| Formula | Space group | Method | Remark | Result |
|---|---|---|---|---|
| TaNbC2 | P-6m2 | PET-OMat-S (machine-learned potential) | - | C44 59.96 GPa |
| intermetallic AgNiAl3 | R3m | EAM (force field) | - | C44 30.85 GPa; ν_VRH 0.344; longitudinal sound speed in the polycrystalline material 5.220 km/s; vt (polycrystal) 2.543 km/s; elastic-constant Debye temperature TD 339.5 K |
| ZrTaNbVC4 | R3m | PET-OMat-S (machine-learned potential) | - | C44 195.2 GPa |
| Ga3P2Sb | P3m1 | SevenNet-0 (machine-learned potential) | - | C44 18.56 GPa; ν_VRH 0.331; empirically predicted hardness HV 3.359 GPa; longitudinal sound speed in the polycrystalline material 4.340 km/s; vt (polycrystal) 2.183 km/s; elastic-constant Debye temperature TD 255.2 K |
| Ni2V2N | P4/mmm | SevenNet-0 (machine-learned potential) | - | C44 50.21 GPa |
| Mg2Hg2TeSe3 | R3m | GGA-PBEsol | doubtful | C44 10.86 GPa; ν_VRH 0.381; longitudinal sound speed in the polycrystalline material 3.239 km/s; vt (polycrystal) 1.420 km/s; elastic-constant Debye temperature TD 155.2 K |
| intermetallic NbWAl10 | R-3 | PET-OMAD-S (machine-learned potential) | - | C44 103.9 GPa; ν_VRH 0.199; longitudinal sound speed in the polycrystalline material 6.962 km/s; vt (polycrystal) 4.266 km/s; elastic-constant Debye temperature TD 562.0 K |
| Sr2Sc2CAs2 | P-6m2 | SevenNet-l3i5 (machine-learned potential) | - | C44 23.10 GPa; ν_VRH 0.349; longitudinal sound speed in the polycrystalline material 4.703 km/s; vt (polycrystal) 2.263 km/s; elastic-constant Debye temperature TD 259.1 K |
| In4SeS3 | P3m1 | PET-OMat-S+D3(BJ) (machine-learned potential) | - | C44 9.65 GPa; ν_VRH 0.282 |
| In2NAs | P-4m2 | DFT-LDA | - | C44 36.61 GPa; ν_VRH 0.361; empirically predicted hardness HV 4.065 GPa; longitudinal sound speed in the polycrystalline material 4.410 km/s; vt (polycrystal) 2.058 km/s; elastic-constant Debye temperature TD 250.8 K |
| intermetallic Fe3PtPd | P4mm | MACE-MPA-0 (machine-learned potential) | - | C44 100.7 GPa |
| Sc2GaAlSe6 (scandium gallium aluminum selenide) | R3 | MACE-MPA-0 (machine-learned potential) | - | C44 22.95 GPa; ν_VRH 0.263; longitudinal sound speed in the polycrystalline material 4.223 km/s; vt (polycrystal) 2.395 km/s; elastic-constant Debye temperature TD 276.2 K |